trigonal Mg$_{6}$Ni$_{5}$O$_{12}$ (P3$_{1}$, trigonal) was studied in r²SCAN+U, where its formation enthalpy equals -2.11 eV/atom. Within HSEsol, cubic CdTe$_{4}$Zn$_{3}$ (P-43m, cubic) is found to have a theoretical direct band gap of 1.96 eV, a theoretical E$_{gap}$ with SO coupling of 1.65 eV, a volumetric mass density of 5.78 g/cc and an energy relative to the most stable decomposition products of 9 meV/atom. Within r2SCAN, the (101) face of orthorhombic Ho$_{2}$Ni$_{3}$Si$_{5}$ (Ibam, orthorhombic) (treated as non-magnetic) is found to have a surface energy σ of 1.50 J/m². triclinic BaGe$_{2}$Te$_{5}$ (P1, triclinic) was studied in G0W0 with spin-orbit coupling, where its theoretical band gap equals 0.94 eV. monoclinic Mo$_{2}$S$_{4}$Se$_{2}$Si (P2$_{1}$/c, monoclinic) was studied in r²SCAN+rVV10, where its volumetric mass density equals 4.13 g/cc, its energy relative to the most stable decomposition products equals 17 meV/atom and its atomization energy per atom equals 4.65 eV/atom. CuAu-ordered GaAlN2 (P-4m2) was studied in r2SCAN, where its volumetric mass density equals 4.75 g/cc, its energy relative to the most stable decomposition products equals 16 meV/atom and its atomization energy per atom equals 5.13 eV/atom. CuBTe2 (I-42d) was studied in HSE06+D3, where its theoretical direct band gap equals 1.76 eV, its theoretical E$_{gap}$ with SO coupling equals 1.58 eV, its volumetric mass density equals 6.61 g/cc and its energy relative to the most stable decomposition products equals 114 meV/atom. Within r²SCAN+D4, trigonal SiTe (P-3m1, trigonal) is found to have a volumetric mass density of 3.83 g/cc. Within PBEsol, tetragonal MoNTa (P4/nmm, tetragonal) is found to have a G of 185 GPa and an elastic modulus (E) of 466 GPa. triclinic Al$_{3}$GaTe$_{6}$ (P1, triclinic) was studied in r²SCAN+rVV10, where its theoretical Kane energy at the minimum direct band gap equals 0.02 eV. Within HSE06 with spin-orbit coupling where it matters, over all directions, triclinic AsSe$_{2}$Te (P1, triclinic) is found to have a conduction-band effective mass of 0.29 m₀. Within r²SCAN+D4, the (001) face of triclinic BC$_{2}$ClF$_{12}$OS (P1, triclinic) is found to have a surface energy σ of 0.08 J/m².